{"compound": "a bilayer of SnSSe (Se-Sn-S from the bottom) on ZrSe2 with its upper layer shifted 7/12 of the cell's long diagonal from AbC CaB stacking", "system": "sites lettered from the bottom, anions in capitals, strained to a common lattice, AbC AbC is at 1/3", "method": "r2SCAN+rVV10", "remark": "not checked against measurements", "energy relative to AbC AbC stacking [meV per unit cell]": 19.98, "interlayer spacing between the facing atomic planes [Å]": 3.242, "electrostatic potential step (vacuum above minus below) [mV]": -326.4}
{"compound": "RhSi", "space_group": "Pnma", "system": "Mo migration by the interstitial mechanism, axes b < a < c", "method": "RPBE on r2SCAN geometries", "remark": "not checked against measurements", "migration barrier (along [010]) [eV]": 0.86, "migration barrier (in all three dimensions) [eV]": 1.37, "solution energy at the highest saddle (against bulk Mo) [eV]": 4.77, "energy of the true interstitial above the lowest form, where it takes a host atom's site [eV]": 0.39, "migration barrier as a true interstitial, never resting on a host atom's site [eV]": 1.10}